Simulation summary

Bi2GeTe4 (R-3m) by AMSET without the carriers' screening of phonons (r2SCAN's bands fitted to HSE06's, with spin-orbit coupling) => Fröhlich scattering fraction for electrons in the impurity-free crystal at 600 K 95 %, n-type power factor anisotropy at 600 K (AMSET, best-axis peak over worst-axis value at the same doping) 3.4, n-type PF_max at 600 K (AMSET, best axis) 13.5 μW/(cm K²), σ (AMSET, ne = 10¹⁹ cm⁻³, T = 600 K) 247 S/cm, AMSET-calculated mobility at 600 K for an electron concentration of 10¹⁹ cm⁻³ 115 cm2/V·s
MgCd3Se4 (I-42m) by AMSET without the carriers' screening of phonons (r2SCAN's bands fitted to HSE06's, with spin-orbit coupling) => Fröhlich scattering fraction for electrons in the impurity-free crystal at 600 K 96 %, n-type power factor anisotropy at 600 K (AMSET, best-axis peak over worst-axis value at the same doping) 1.0, n-type PF_max at 600 K (AMSET, best axis) 3.6 μW/(cm K²), σ (AMSET, ne = 10¹⁹ cm⁻³, T = 600 K) 128 S/cm, AMSET-calculated mobility at 600 K for an electron concentration of 10¹⁹ cm⁻³ 80 cm2/V·s
cubic Ca₆Sn₂NF (No. 225) by AMSET without the carriers' screening of phonons (r2SCAN's bands fitted to HSE06's, with spin-orbit coupling) => Fröhlich scattering fraction for electrons in the impurity-free crystal at 600 K 98 %, n-type power factor anisotropy at 600 K (AMSET, best-axis peak over worst-axis value at the same doping) 1.0, n-type PF_max at 600 K (AMSET, best axis) 14.5 μW/(cm K²), σ (AMSET, ne = 10¹⁹ cm⁻³, T = 600 K) 168 S/cm, AMSET-calculated mobility at 600 K for an electron concentration of 10¹⁹ cm⁻³ 105 cm2/V·s
monoclinic Cu₂CdSiSe₂S₂ (No. 5) by AMSET without the carriers' screening of phonons (r2SCAN's bands fitted to HSE06's, with spin-orbit coupling) => Fröhlich scattering fraction for electrons in the impurity-free crystal at 600 K 94 %, n-type power factor anisotropy at 600 K (AMSET, best-axis peak over worst-axis value at the same doping) 1.2, n-type PF_max at 600 K (AMSET, best axis) 5.5 μW/(cm K²), σ (AMSET, ne = 10¹⁹ cm⁻³, T = 600 K) 144 S/cm, AMSET-calculated mobility at 600 K for an electron concentration of 10¹⁹ cm⁻³ 90 cm2/V·s
orthorhombic ordered ZnTe₀.₈S₀.₂ (No. 44) by AMSET without the carriers' screening of phonons (r2SCAN's bands fitted to HSE06's, with spin-orbit coupling) => Fröhlich scattering fraction for electrons in the impurity-free crystal at 600 K 96 %, n-type power factor anisotropy at 600 K (AMSET, best-axis peak over worst-axis value at the same doping) 1.3, n-type PF_max at 600 K (AMSET, best axis) 5.2 μW/(cm K²), σ (AMSET, ne = 10¹⁹ cm⁻³, T = 600 K) 171 S/cm, AMSET-calculated mobility at 600 K for an electron concentration of 10¹⁹ cm⁻³ 107 cm2/V·s
HgBeS2 (I-42d) by AMSET without the carriers' screening of phonons (r2SCAN's bands fitted to HSE06's, with spin-orbit coupling) => Fröhlich scattering fraction for electrons in the impurity-free crystal at 600 K 98 %, n-type power factor anisotropy at 600 K (AMSET, best-axis peak over worst-axis value at the same doping) 1.5, n-type PF_max at 600 K (AMSET, best axis) 2.9 μW/(cm K²), σ (AMSET, ne = 10¹⁹ cm⁻³, T = 600 K) 45 S/cm, AMSET-calculated mobility at 600 K for an electron concentration of 10¹⁹ cm⁻³ 28 cm2/V·s
hexagonal AlS (No. 194) by AMSET without the carriers' screening of phonons (r2SCAN's bands fitted to HSE06's, with spin-orbit coupling) => Fröhlich scattering fraction for electrons in the impurity-free crystal at 600 K 89 %, n-type power factor anisotropy at 600 K (AMSET, best-axis peak over worst-axis value at the same doping) 1.3, n-type PF_max at 600 K (AMSET, best axis) 17.2 μW/(cm K²), σ (AMSET, ne = 10¹⁹ cm⁻³, T = 600 K) 39 S/cm, AMSET-calculated mobility at 600 K for an electron concentration of 10¹⁹ cm⁻³ 24 cm2/V·s
triclinic BaGa₂SiSe₆ (No. 1) by AMSET without the carriers' screening of phonons (r2SCAN's bands fitted to HSE06's, with spin-orbit coupling) => Fröhlich scattering fraction for electrons in the impurity-free crystal at 600 K 95 %, n-type power factor anisotropy at 600 K (AMSET, best-axis peak over worst-axis value at the same doping) 2.5, n-type PF_max at 600 K (AMSET, best axis) 9.7 μW/(cm K²), σ (AMSET, ne = 10¹⁹ cm⁻³, T = 600 K) 17 S/cm, AMSET-calculated mobility at 600 K for an electron concentration of 10¹⁹ cm⁻³ 11 cm2/V·s
orthorhombic ordered Cs₁.₅Na₀.₅S (No. 72) by AMSET without the carriers' screening of phonons (r2SCAN's bands fitted to HSE06's, with spin-orbit coupling) => Fröhlich scattering fraction for electrons in the impurity-free crystal at 600 K 97 %, n-type power factor anisotropy at 600 K (AMSET, best-axis peak over worst-axis value at the same doping) 1.3, n-type PF_max at 600 K (AMSET, best axis) 1.6 μW/(cm K²), σ (AMSET, ne = 10¹⁹ cm⁻³, T = 600 K) 15 S/cm, AMSET-calculated mobility at 600 K for an electron concentration of 10¹⁹ cm⁻³ 9 cm2/V·s
orthorhombic ordered Mg₀.₅Hg₀.₅Se (No. 31) by AMSET without the carriers' screening of phonons (r2SCAN's bands fitted to HSE06's, with spin-orbit coupling) => Fröhlich scattering fraction for electrons in the impurity-free crystal at 600 K 98 %, n-type power factor anisotropy at 600 K (AMSET, best-axis peak over worst-axis value at the same doping) 1.3, n-type PF_max at 600 K (AMSET, best axis) 3.0 μW/(cm K²), σ (AMSET, ne = 10¹⁹ cm⁻³, T = 600 K) 102 S/cm, AMSET-calculated mobility at 600 K for an electron concentration of 10¹⁹ cm⁻³ 64 cm2/V·s
Ga4GeSb2Se (I-4), temperature: 600, bands: hse06, carriers: electrons, doping: 19 by AMSET without the carriers' screening of phonons (r2SCAN's bands fitted to HSE06's, with spin-orbit coupling) => Fröhlich scattering fraction for electrons in the impurity-free crystal at 600 K 84 %, polar optical phonon scattering rate of electrons in the pure crystal at 600 K 15.8 per ps, σ (AMSET, ne = 10¹⁹ cm⁻³, T = 600 K) 626 S/cm, n-type Seebeck coefficient S (10¹⁹ cm⁻³, 600 K, AMSET) -225 μV/K
tetragonal BeCdSi₂As₄ (No. 82) by AMSET without the carriers' screening of phonons (r2SCAN's bands fitted to HSE06's, with spin-orbit coupling) => Fröhlich scattering fraction for electrons in the impurity-free crystal at 600 K 89 %, n-type power factor anisotropy at 600 K (AMSET, best-axis peak over worst-axis value at the same doping) 1.2, n-type PF_max at 600 K (AMSET, best axis) 68.8 μW/(cm K²), σ (AMSET, ne = 10¹⁹ cm⁻³, T = 600 K) 152 S/cm, AMSET-calculated mobility at 600 K for an electron concentration of 10¹⁹ cm⁻³ 95 cm2/V·s